{"formula": "lanthanum platinum arsenide (LaPtAs)", "sg": "I41md, tetragonal", "xc": "PBEsol", "DOS near E_F (about ±0.2 eV) [states/eV per atom]": 0.486, "G_VRH [GPa]": 41.13, "Young's modulus E in the Hill approximation [GPa]": 110.6, "elastic stiffness coefficient c11 [GPa]": 164.6, "elastic stiffness coefficient c12 [GPa]": 85.61, "elastic stiffness coefficient c13 [GPa]": 89.24}
{"formula": "zirconium tantalum silicide (Zr3TaSi4)", "sg": "Pm, monoclinic", "xc": "HSE06", "DOS near E_F (about ±0.2 eV) [states/eV per atom]": 0.350}
{"formula": "Pt2CdCu", "sg": "P4/mmm", "xc": "LDA (VWN)+SOC", "DOS near E_F (about ±0.2 eV) [states/eV per atom]": 0.457, "average Fermi velocity [10⁵ m/s]": 6.245}
{"formula": "Y2ZnAl", "sg": "Amm2", "xc": "LDA", "DOS near E_F (about ±0.2 eV) [states/eV per atom]": 1.124, "average Fermi velocity [10⁵ m/s]": 2.378}